Computed values

gaseous ZnH(SiH3), name: hydrido(silyl)zinc / ωB97X-D3(BJ) / Hirshfeld charge on the Zn atom 0.34 e / Hirshfeld charge on the lone H on the central Zn -0.18 e / Hirshfeld charge on the silyl ligand -0.16 e
Pt3I8 (space group P41212) / r2SCAN+rVV10//rev-vdW-DF2 (remark: not checked against measurements) / harmonic free energy of formation at 200 °C (from solid Pt and I2 gas at 1 bar) -0.174 eV/atom / harmonic free energy of formation at 300 °C (from solid Pt and I2 gas at 1 bar) -0.117 eV/atom / harmonic free energy of formation at 400 °C (from solid Pt and I2 gas at 1 bar) -0.061 eV/atom
Cl-terminated Ge(100)-(2×1), one Cl per dimer atom, etch step Cl2(g) → Cl (held as an anion, near the surface but with no covalent bond to it) + Cl (on the site's own Ge and its neighbour Ge), with the surface's Ge-Ge parted (the first reaction of Cl2 near the Ge-Ge back bond of (*Ge)2(*GeCl)GeCl), 1.28 nm² slab cell / r2SCAN+rVV10 (remark: this method missed its lab check on barriers; another bond may react more easily; the saddle covers only part of the step) / activation barrier (from the adsorbed state) 0.41 eV / transition-state energy (relative to the separated reactants) 0.22 eV / reverse barrier 0.42 eV / overall barrier (largest rise from any state to a later one) 0.41 eV
Be-doped rock-salt MgO (4 Be replacing Mg in 16 formula units), one quasi-random atomic arrangement, (111) film strained -2% along both in-plane directions, symmetry P1, pseudo-cubic axes a, b, c from shortest to longest / PBEsol on r2SCAN+rVV10 geometries (remark: not checked against measurements; for one orientation of the dopants) / mean Born effective charge of O along a -1.95 e / mean Born effective charge of O along b -1.95 e / mean Born effective charge of O along c -1.94 e
amorphous In-Ga-Zn-O (In:Ga:Zn = 1:3:2), O atom (bonded to 1 In, 1 Ga and 1 Zn; 3.28 Å from the defect) at an O vacancy holding two H (charge +2; as one H on metal and a hydroxyl; the missing O was bonded to 2 Ga and 1 Zn; nearest metals Ga at 1.9 Å, Ga at 2.0 Å, Zn at 2.9 Å, Ga at 3.3 Å and Ga at 3.3 Å) / HSE06 on r2SCAN geometries (remark: such values missed their lab check; a learned potential made the glass) / quadrupole coupling C_Q of ¹⁷O 5.09 MHz
anatase TiO$_{2}$ co-doped with 1 Sc on Ti and 1 Cl on O sites per 8 formula units, stress-free P1 cell, most stable atomic arrangement found, axes from the ideal anatase lattice (a ≤ b), evaluated for a single domain at 0 K with strain clamped / DFT (PBEsol) (remark: the same calculation in r2SCAN+rVV10 missed its lab check; functionals give different space groups; the cell is polar, so this may be a frozen ferroelectric's response) / mean static permittivity 60.0 / static permittivity along a 56.5 / static permittivity along b 96.2 / static permittivity along c 27.5
gas-phase reaction CoCp(CO)(PH3) → CoCp(CO) + PH3 / PBE0-D3(BJ) (remark: this method missed its lab check) / bond dissociation enthalpy at 298 K 83.8 kJ/mol / reaction entropy at 298 K and 1 bar 169 J/(mol K)
reaction Ir(CH$_{2}$CHCH$_{2}$)* + O* → Ir(CH$_{2}$CCH$_{2}$)* + OH* on the Ir(111) surface / r2SCAN+rVV10//rev-vdW-DF2 (remark: this method puts whole depositions too far uphill) / reaction energy (each species adsorbed separately) 0.60 eV
wurtzite gallium nitride (space group P6$_{3}$mc), indium–vacancy defect pair (In$_{\mathrm{Ga}}$–V$_{\mathrm{N}}$), N↑ − N↓ equivalent to 0 μB at q = +3 and 1 μB at q = +2 / r2SCAN + one-dimensional multiphonon theory with HSE06 coupling (remark: one charge would lose its carrier to a band; from an extrapolated curve; other routes probably dominate; such values missed their lab check badly, and real capture can be far faster) / direct multiphonon capture cross-section at 300 K (electron capture at charge +3) 1.7e-24 cm²
NbCl5 adsorbed on bare C54-TiSi2(001), coverage 0.64 per nm², intact / r2SCAN+rVV10 (remark: not checked against measurements; the thin slab distorts; the surface is metastable, as it has a lower form) / adsorption energy (negative if bound) -5.80 eV
aqueous-phase ligand substitution step [GeF$_{4}$(OH)$_{2}$]²⁻ + HF ⇄ [GeF$_{5}$(OH)]²⁻ + H$_{2}$O / DLPNO-CCSD(T)/CBS//B3LYP-D4 plus ωB97M-V/SMD solvation with no outer waters (remark: not checked against measurements, and ωB97M-V/SMD's mean absolute error on binding constants is 8.1 log units) / log10 of the equilibrium constant at 25 °C 9.1
Zr-N bond breaking by aqueous HF etchant on surface-oxidized Zr nitride (surface cluster model Zr(OH)$_{3}$-NH$_{2}$), 3 additional explicit H₂O, etchant at 1 mol L⁻¹, path starting with binding of the new group at the metal center / r2SCAN-D4/SMD//B3LYP-D4 (remark: this method missed its lab check; the change with temperature is unreliable; the metal has fewer neighbors than in many solids, so may react far more easily than its film; the metal may hold too few waters; ωB97M-V's barriers on metals are below measured ones) / log10 of the Eyring rate per bond in s⁻¹ (80 °C, 1 mol/L of etchant) 6.1
gas-phase reaction cyclo[CH2CH2CH2CHCH] → CpH + H2 / optB88-vdW//PBE0-D3(BJ) (remark: not checked against measurements) / reaction enthalpy at 298 K 83.2 kJ/mol
a-Si$_{3}$N$_{4}$ slab terminated by NH$_{2}$ (4.3 nm⁻²) and NH (4.3 nm⁻²), reaction [C2H3O2]* + Mo(CO)6 → [C2H3O2]Mo(CO)5* + CO at a full inhibitor layer of acetic acid (bound by AcOH + NH2* → C2H3O2* + NH3; 4.3 per nm²), less one molecule per cell,, 1.16 nm² periodic slab, gas held at 10 Pa / transition-state theory on rev-vdW-DF2//r2SCAN+rVV10 (remark: not checked against measurements; its edge-sharing tetrahedra may be unusually reactive; one patch of a glass that a learned potential made; the slab has a lower form; with estimated vibrations) / Arrhenius activation energy of the reaction from the adsorbed state (250 °C) 1.16 eV / log10 of the rate constant of the reaction from the adsorbed state in s⁻¹ (250 °C) 1.7 / log10 of the reverse rate constant in s⁻¹ (250 °C) 7.5 / log10 of the reaction probability per collision (250 °C) -11.4
aqueous cleavage of the Si-O bond of SiH-O at a corner of the cage Si4O6, whose other corners bear H (a cluster model of hydrogen silsesquioxane) by HF2⁻, 3 additional explicit water molecules, 1 M etchant, associative mechanism / r2SCAN-D4/SMD//B3LYP-D4 (remark: this method missed its lab check; rough, as its top isn't a saddle) / Gibbs energy barrier at 25 °C (largest rise from the reactants or any minimum reached first) 29.8 kJ/mol / log10 of the Eyring rate per bond in s⁻¹ (25 °C, 1 mol/L of etchant) 7.6
monoclinic ZrO2 (space group P21/c), P on Zr's site / r2SCAN with HSE06 band edges (remark: this method missed its lab check on levels) / zero phonon line (hole capture at charge -1) 2.80 eV / relaxation energy (hole capture at charge -1) 1.17 eV / mean phonon energy (hole capture at charge -1) 74 meV / lower bound on the Huang Rhys factor (hole capture at charge -1) 15.8 / classical barrier to nonradiative capture (hole capture at charge -1) 0.56 eV / emission width at 300 K (hole capture at charge -1) 0.74 eV
isolated slab with 8 metal-atom layers built from bulk ferroelectric Pca21 Hf$_{0.5}$Zr$_{0.5}$O$_{2}$ in the (011) orientation, polar along c, Hf and Zr ordered in alternate layers, positive face with 1 adsorbed H$_{2}$O minus 1 H⁺, negative face with 1 adsorbed H$_{2}$O plus 1 H⁺, all per 37 Å² / r2SCAN+rVV10 (remark: not checked against measurements) / effective coordination number in cation layer 7 (counted from the polarization's positive face) 6.7 / effective coordination number in cation layer 8 (counted from the polarization's positive face) 5.8
bare Cu(111) surface, Ga atom (bonded to C, and to 3 Cu of the surface) of intact adsorbed GaMe, 1.14 nm⁻² coverage / RPBE ΔSCF on r2SCAN+rVV10 geometries (remark: its lab check passed, but had no case like this; its calibration, in a metal, may not carry over) / core-level Ga 2p3/2 binding energy (from the Fermi level, calibrated to one measured line) 1116.57 eV
Σ9 (110) twist grain boundary in bcc Mo / PBEsol + Landauer transport (remark: the same calculation in r2SCAN missed its lab check) / specific resistance 1.00 fΩ m² / mean electron reflection probability 54.6 % / Landauer conductance per area 0.5442 ×10¹⁵ S/m²
gaseous YF, name: yttrium monofluoride / binary-encounter-Bethe (BEB) theory on Hartree-Fock orbitals with an ωB97M-V threshold (remark: not checked against measurements; Hartree-Fock's electronic state may differ from DFT's) / peak total electron-impact ionization cross section 6.46 Å² / electron energy at the peak of the ionization cross section 52 eV
a-InGaZnO$_{4}$ obtained at a quenching rate of 3 K ps⁻¹, O atom (bonded to 1 In, 1 Ga and 1 Zn; 3.01 Å from the defect) at interstitial H (charge -1; as H on metal; nearest metals In at 1.7 Å, Zn at 2.5 Å, Ga at 2.7 Å, Ga at 2.7 Å and Ga at 3.6 Å) / r2SCAN meta-GGA (remark: not checked against measurements; a learned potential made the glass; usually not the lowest form at this charge; includes a lasting rearrangement of the glass; without the cell's charged background, about 0.2 eV higher per unit of positive charge; with the core hole its sign may differ) / initial-state O 1s binding-energy shift (relative to its element's mean in the defect-free film) -0.20 eV / initial-state O 1s binding-energy shift (relative to the same atom without the defect) 0.01 eV
3C-SiC (space group F-43m), As on C's site, charge +1, no free-carrier scattering, 1e20 defects/cm³ / HSE06 (partly with r2SCAN force constants) + T-matrix and Boltzmann transport (remark: the same calculation in r2SCAN missed its lab check on dopants that give free carriers; the defect's scattering is probably a little low; may not be converged in the phonon mesh) / lattice thermal conductivity at 200 K 321 W/(m K) / lattice thermal conductivity at 400 K 181 W/(m K) / lattice thermal conductivity at 600 K 130 W/(m K)
HCO adsorbed on Si-terminated NbSi2(10-12) / RPBE//rev-vdW-DF2 (remark: the same calculation in rev-vdW-DF2 missed its lab check) / formation energy (against CH4(g), H2O(g) and H2(g)) 1.92 eV
methylated amorphous SiO$_{2}$ with 2.8 Si-CH$_{3}$/nm² and 1.4 OH/nm² (model of SiOCH), SiH3Cl adsorbed, in-plane cell area 1.45 nm² / r2SCAN+rVV10 (remark: one patch of a glass that a learned potential made; the slab may have a lower form) / shortest distance from the molecule's Cl to the surface's H 2.37 Å / net Bader charge of the adsorbed molecule 0.03 e